crystal & space group & system & theory & remark & result \\
\hline
ordered WTe₁.₂₅S₀.₇₅ & Cm, monoclinic & - & r2SCAN+rVV10 & - & cell volume per atom 23 Å³/atom \\
Ba₂ZrSnO₆ & Fm3̄m, cubic & - & HSE06 hybrid DFT & - & theoretical density 6.721 g cm⁻³; avg. NN distance r_NN 2.244 Å; lattice parameter along the a axis 8.310 Å; average distance from Zr to its 6 nearest neighbors 2.087 Å; average distance from Sn to its 6 nearest neighbors 2.068 Å \\
MnSnS₄ & - & neutral Mn vacancy (V_Mn) in a sheet, 36-atom cell & HSE06 hybrid DFT & - & calculated max. energy gap near E_F 0.534 eV; calculated energy gap between occupied and unoccupied states 0.534 eV; net magnetic moment of the simulation cell (spin only) 11 Bohr magnetons; maximum local spin moment 3.526 Bohr magnetons \\
TiMn2S6 & C2/m & - & PBEsol+DMFT & - & calculated energy band gap 0.5 eV \\
YPdGa₂ & Cmcm, orthorhombic & substitutional Sn on the Ga site (Sn_Ga), 1 in 16 & r2SCAN meta-GGA & - & density of states within about 0.4 eV of the Fermi energy 0.358 states/eV per atom \\
La₂Pt₂In & P4/mbm, tetragonal & substitutional Ga on the In site (Ga_In), 1 in 6 & r2SCAN meta-GGA & - & lattice parameter along the a axis 7.924 Å; lattice constant c 3.920 Å; mean dopant-site bond length (CN = 4) 3.102 Å; relative change in mean atomic volume -0.613 % \\
NaSr₂Ta₃O₉ & P3̄m1, trigonal & neutral Sr-on-Ta antisite (Sr_Ta) (site 1 of 2), 45-atom cell & MS0 & doubtful: the average over energy may be far from the value at the Fermi level itself, and can even change the other way & density of states within about 0.4 eV of the Fermi energy 0.134 states/eV per atom \\
Si₈CGe₇ & Pm, monoclinic & - & WC & - & density of states within about 0.4 eV of the Fermi energy 0.082 states/eV per atom \\
SrMgLaIn & - & (110) slab, about 14 Å thick, with Cd for the outermost In & r2SCAN meta-GGA & - & density of states within about 0.2 eV of the Fermi energy 0.923 states/eV per atom \\
Al₅NAs₄ & Cm, monoclinic & neutral Al vacancy (V_Al) (site 1 of 5), 30-atom cell & r2SCAN meta-GGA & - & net magnetic moment of the simulation cell (spin only) 1 Bohr magnetons; maximum local spin moment 0.309 Bohr magnetons \\
Ca₃Ru₄Ga₄ & I4̄3m, cubic & neutral Ca-on-Ru antisite (Ca_Ru), 33-atom cell & r2SCAN meta-GGA & - & density of states within about 0.4 eV of the Fermi energy 0.585 states/eV per atom \\
CoPt₂Cu & P4/mmm, tetragonal & (110)-oriented surface, 7.6 Å film & DFT (PBEsol) & - & density of states within about 0.2 eV of the Fermi energy 1.047 states/eV per atom; degree of spin polarisation around E_F -47.60 %; maximum local spin moment 2.104 Bohr magnetons \\